{"compound": "TiO2 glass", "system": "reaction Ti-O + H2 → Ti-H + H-O of one molecule with one Ti-O bond, at one 1.82 Å bond picked for a low product, with the attacked Ti bonded to 5 O, and the leaving O to 2 Ti at an angle of 146° to the bond, before the molecule comes", "method": "r²SCAN+rVV10", "remark": "a learned potential made the glass", "net atomic charge on the attacked Ti (Bader) [e]": 2.27, "atoms-in-molecules (AIM) net charge of the leaving oxygen [e]": -1.11}